compound  symmetry  system  functional  remark  result  measured
monoclinic MgSnO2  Pm  neutral vacancy on the O sublattice (V_O) (site 4 of 6), 24-atom cell, μ_i = μ_i(pure element)  LDA  doubtful: it includes the strain energy of another functional's geometry  formation enthalpy 6.52 eV  -
tetragonal KCdSb (100)  P4/nmm  19.2 Å slab  PBE  doubtful: it includes the strain energy of another functional's geometry  surface formation energy 0.29 J m-2  -
zincblende GaN (110)  F-43m  9.5 Å slab  PBEsol+D3  -  ionization potential (IP) 5.74 eV  GaN (P63mc): ionisation energy = 7.5 eV (p-type; sum of electron affinity and band gap)
orthorhombic WFeCo2P2  Pmn21  -  PBEsol  -  a-axis lattice constant 3.609 angstrom; b-axis length 5.684 angstrom; cell length c 6.580 angstrom; ρ 10.32 g/cm3; mean nearest-neighbor separation 2.219 angstrom; shortest nearest-neighbor distance 2.154 angstrom  -
orthorhombic Cd2HgSTe2  Imm2  -  r²SCAN  -  calculated band gap 0.47 eV  -
γ-CuI  -  neutral vacancy on the I sublattice (V_I), supercell of 32 atoms, under copper-rich conditions  LDA  -  formation enthalpy 2.24 eV  -
triclinic ordered TaWSe3.5Te0.5  P1  I at the Se position (I_Se) (site 6 of 7), substitution level 1/14  LAK  doubtful: it includes the strain energy of another functional's geometry  substitution energy 0.42 eV  -
hexagonal PtTe (10-10)  P63/mmc  14.6 Å slab  PBE  -  electron work function 4.57 eV  -
WMo2  -  slab model of the (110) surface, ca. 9 Å thick, outermost molybdenum exchanged for rhenium  r²SCAN+SOC  -  electron work function 4.95 eV  -
rhombohedral Na3YCl6 (11-20)  R-3  10.5 Å slab  HSE06@PBE  -  calculated band gap 5.93 eV  -
AlVO4  I-4m2  (100) surface, 7.4 Å film  PBEsol+U  -  ionization potential (IP) 7.96 eV  -
orthorhombic LiBiSeTe (100)  Pmn21  6.7 Å slab  r²SCAN  doubtful: it includes the strain energy of another functional's geometry  surface formation energy 0.39 J m-2  -
trigonal Al6SbAs5  P31m  neutral Al on the As site (Al_As) (site 1 of 2), supercell of 36 atoms  PBEsol  doubtful: the moment doesn't fit the electron count, so bands are partly filled on this k-mesh  total spin magnetic moment of the cell 1.173 μB; largest on-site spin moment 0.087 μB  -
triclinic BiSb5Te9  P1  -  HSE06  -  calculated largest energy gap near the Fermi level 0.550 eV; calculated energy gap between occupied and unoccupied states 0.550 eV  -
zincblende Si0.5Ge0.5 (110)  F-43m  7.9 Å film with H-terminated surfaces  GLLB-SC  -  calculated min. direct gap 1.922 eV  -
trigonal Sn4Ge8Se3STe8  P3m1  -  PET-MAD-S 1.6 (machine-learned potential)  -  formation energy from the elements -0.16 eV per atom  -
tetragonal Ba2F2BrI  P4mm  -  PBEsol  -  mean high-frequency relative permittivity 3.594; direction-averaged n(0) 1.896; birefringence n_∥ − n_⊥ relative to the optic axis -0.042  -
CaMg  -  (11-20) film, about 7 Å thick ({110} on the underlying cubic axes), with La for the outermost Ca  PBE  -  electronic DOS in a window of about ±0.2 eV centered on the Fermi energy 1.461 states/eV per atom  -
InAlO3  R32  Pb substituting for In, 1 in 8  RPBE  -  calculated largest energy gap near the Fermi level 1.145 eV; calculated energy gap between occupied and unoccupied states 0.000 eV  -
CdI2-type HfSe2  -  two-dimensional crystal, 1L  LDA  -  formation energy from the elements -1.27 eV per atom  -
rhombohedral MgZr (11-20)  R-3m  10.6 Å slab  optB88-vdW  -  electronic DOS in a window of about ±0.2 eV centered on the Fermi energy 0.992 states/eV per atom  -
ScNbO4  I41/a  (001) surface, 5.3 Å film  r²SCAN  -  CBM depth below vacuum 3.31 eV  -
trigonal Al3PAs2  P3m1  neutral vacancy on the Al sublattice (V_Al) (next to 3 As and 1 P), 24-atom cell, μ_i = μ_i(pure element)  PBEsol+D3(BJ)  doubtful: it includes the strain energy of another functional's geometry  formation enthalpy 3.99 eV  -
trigonal CdAs2O6 (11-20)  P-31m  7.3 Å slab  PBEsol  -  ionization potential (IP) 7.68 eV  -